Calculated properties

Q: What does r2SCAN+D4 give for the (110) facet of InTeS [P2_1/c] (8.4 Å thick layer) (remark: doubtful)?
A: The E_vac − EF is 5.14 eV.